Calculated properties

1. AlF* dissociation to Al* and F* on the Ru(0001) surface: r2SCAN+rVV10//rev-vdW-DF2 (remark: this method puts whole depositions too far uphill) reaction energy at infinite separation of the adsorbed species 1.62 eV